DFT results

Within r2SCAN+SOC, WBC (P2/m, No. 10) ((1+1) SL) is found to have a D(E) averaged from about 0.4 eV below to about 0.4 eV above E_F of 0.291 states/eV per atom. Within DFT-r2SCAN, LiMgYAg (Pmm2) (4 + 4 superlattice) is found to have a V/N of 21.7 Å3/atom. Within DFT-r2SCAN, iridium platinum silicide (IrPtSi2) (Pmc2_1, No. 26) ((1+1) SL) is found to have a calculated density of 12.58 g/cc, a nearest-neighbor distance averaged over all atoms of 2.403 Å, a cell parameter a of 3.546 Å, a cell length b of 6.046 Å, a cell parameter along the c axis of 5.460 Å and a mean separation ⟨d⟩ between platinum and its 10 closest neighbors of 2.678 Å. Within DFT-r2SCAN, the Ti-Ag-Pt compound Ti3Ag3Pt2 (R-3m, No. 166) ((1+1) SL) is found to have a D(E) averaged from about 0.4 eV below to about 0.4 eV above E_F of 1.015 states/eV per atom. titanium niobium carbide (TiNbC) (P3m1, No. 156) ((1+1) SL) was studied in DFT-HSE06, where its D(E) averaged from about 0.4 eV below to about 0.4 eV above E_F equals 0.625 states/eV per atom. PtGeSe (P2_13, No. 198) was studied in PET-MAD-S 1.6 (machine-learned potential), where its Poisson's ratio (Voigt–Reuss–Hill average) equals 0.271, its polycrystalline longitudinal sound velocity equals 4.622 km/s, its polycrystalline transverse sound velocity equals 2.592 km/s and its θ_D from elastic constants equals 323.9 K. Within DFT-PBEsol, the La-Ag-Au-In compound La2AgAuIn6 (P4mm, No. 99) ((1+1) SL) is found to have a B_0 of 71 GPa. Within r2SCAN+rVV10, PbSnTeSe (Cm, No. 8) is found to have an average electron effective mass of 0.21 m0. CaPd2SiP (I4mm, No. 107) was studied in optB88-vdW, where its calculated E_g equals 0.00 eV. Within DFT-HSE06, Y2Si3Ge3 (Amm2) (1 + 1 superlattice) is found to have a V/N of 19.6 Å3/atom. Within DFT-HSE06, the Mo-Ni-Pt compound Mo2NiPt (P2/m, No. 10) ((4+4) SL) is found to have a calculated E_g of 0.00 eV. HfTaS2Se2 (Cm, No. 8) was studied in DFT-r2SCAN, where its D(E) averaged from about 0.4 eV below to about 0.4 eV above E_F equals 0.361 states/eV per atom.